Compound & Symmetry & System & Theory & Remark & Result \\
\hline
intermetallic Y5PtAu4(101) & P4/mmm, tetragonal & film 3.5 angstroms in thickness & HSE06 & - & density of states within about 0.2 eV of the Fermi level 1.078 states/eV per atom \\
CrMo2CN2(11-20) & P-6m2, hexagonal & film 4.2 angstroms in thickness & r²SCAN+rVV10 & - & density of states within about 0.2 eV of the Fermi level 0.669 states/eV per atom \\
BaSr2Ga2Si2 & - & (010) film, about 12 Å thick (on the ordered crystal's own axes), with La for the outermost Ba & r²SCAN & - & density of states within about 0.2 eV of the Fermi level 0.491 states/eV per atom \\
iron nitride Fe3N2 & Pnma, orthorhombic & (001) slab, film 22.0 angstroms in thickness & HSE06 & - & density of states within about 0.2 eV of the Fermi level 0.117 states/eV per atom; spin polarisation near the Fermi level -54.21 %; largest spin moment on one atom 3.615 μB \\
Ca2Ni & Cmcm & - & LDA & - & density of states within about 0.2 eV of the Fermi level 0.700 states/eV per atom \\
MnCu2Al Heusler alloy & Fm-3m & (110) surface, 6.2 Å film & LDA & - & density of states within about 0.2 eV of the Fermi level 0.502 states/eV per atom; largest spin moment on one atom 4.025 μB \\
ordered Sn0.5Si1.5GeC(11-20) & P3m1, trigonal & film 5.4 angstroms in thickness & PBEsol & - & density of states within about 0.2 eV of the Fermi level 0.335 states/eV per atom \\
intermetallic Ag4In(10-11) & R-3m, rhombohedral & film 10.3 angstroms in thickness & r²SCAN+D3(BJ) & doubtful & density of states within about 0.2 eV of the Fermi level 0.274 states/eV per atom \\
intermetallic Ag3In(100) & I4/mmm, tetragonal & film 4.2 angstroms in thickness & optB88-vdW & doubtful & density of states within about 0.2 eV of the Fermi level 0.306 states/eV per atom \\
intermetallic Ta5W2 & R-3m, rhombohedral & - & PBEsol & - & density of states within about 0.2 eV of the Fermi level 0.967 states/eV per atom; shear modulus (Hill average) 81.35 GPa; Young's modulus (Hill average) 218.9 GPa; elastic constant C11 340.5 GPa; elastic constant C12 183.4 GPa; elastic constant C13 175.4 GPa \\
intermetallic PtNi5Al6(010) & Cmmm, orthorhombic & film 18.5 angstroms in thickness & HISS & - & density of states within about 0.2 eV of the Fermi level 0.292 states/eV per atom \\
barium iridium phosphide BaIrP & Cmce, orthorhombic & (001) slab, film 11.5 angstroms in thickness & r²SCAN & - & density of states within about 0.2 eV of the Fermi level 0.789 states/eV per atom \\
TaPtCuZn & F-43m & - & PBEsol & - & density of states within about 0.2 eV of the Fermi level 0.332 states/eV per atom; mean Fermi velocity 2.931 10⁵ m/s; shear modulus (Hill average) 26.92 GPa; Young's modulus (Hill average) 77.43 GPa; elastic constant C11 208.9 GPa; elastic constant C12 208.1 GPa \\
indium selenide InSe & - & (001) slab, ca. 9 Å thick & HSE06 & - & density of states within about 0.2 eV of the Fermi level 0.327 states/eV per atom \\
intermetallic Ta5W4Pd & P4/mmm, tetragonal & - & r²SCAN+SOC & - & density of states within about 0.2 eV of the Fermi level 0.708 states/eV per atom \\
TiSTe & P2/m, monoclinic & isolated sheet, 4 monolayers & LDA & - & density of states within about 0.2 eV of the Fermi level 0.350 states/eV per atom \\
ScFe4Si2 & P42/mnm & (001) surface, 5.6 Å film & r²SCAN & - & density of states within about 0.2 eV of the Fermi level 0.729 states/eV per atom; spin polarisation near the Fermi level -19.41 %; largest spin moment on one atom 2.627 μB \\
Sc2ZnN & Cmcm & (001) surface, 4.4 Å film & HISS & - & density of states within about 0.2 eV of the Fermi level 0.653 states/eV per atom \\
rhodium cobalt antimonide Rh2CoSb & I4/mmm, tetragonal & (100) slab, film 7.9 angstroms in thickness & PBEsol & - & density of states within about 0.2 eV of the Fermi level 1.260 states/eV per atom; spin polarisation near the Fermi level -43.57 %; largest spin moment on one atom 1.754 μB \\
Ge3Si2C(11-20) & P3m1, trigonal & film 9.2 angstroms in thickness & PBEsol & - & density of states within about 0.2 eV of the Fermi level 0.186 states/eV per atom \\
Cr2AgS4 & C2/m & (001) surface, 15.8 Å film & LDA & - & density of states within about 0.2 eV of the Fermi level 0.493 states/eV per atom; spin polarisation near the Fermi level 44.07 %; largest spin moment on one atom 2.787 μB \\
intermetallic YZn3 & - & (001) slab, thickness ~10 Å, Cd replacing the outermost Zn atoms & optB88-vdW & doubtful & density of states within about 0.2 eV of the Fermi level 0.538 states/eV per atom \\
scandium arsenide Sc2As & P-62m, hexagonal & (10-10) slab, film 6.3 angstroms in thickness & MS-PBEl & - & density of states within about 0.2 eV of the Fermi level 1.054 states/eV per atom \\
Fe3As & P63/mmc & (10-10) surface, 13.0 Å film & PBEsol & - & density of states within about 0.2 eV of the Fermi level 0.873 states/eV per atom; spin polarisation near the Fermi level -8.99 %; largest spin moment on one atom 2.514 μB \\